transition-state theory on r²SCAN+rVV10 (no better than guessing on published processes) run on amorphous WO3 surface (4.1 OH nm⁻²) representing the native oxide on W compared with the amorphous SiO2 surface (4.1 OH nm⁻²), initial uptake of trichloro(cyclopentadienyl)hafnium with no inhibitor, p_precursor = 10 Pa (remark: this method missed its lab check on sticking probabilities; first steps on ideal surfaces, not a film's selectivity; one patch of a glass that a learned potential made; the slab has a lower form; this approach missed its lab check on selectivity; uptake on SiO2 may be too low) finished: decades of uptake selectivity, oxidised W over SiO2, at 150 °C = 1.1, decades of uptake selectivity, oxidised W over SiO2, at 250 °C = 1.3, decades of uptake selectivity, oxidised W over SiO2, at 350 °C = 1.1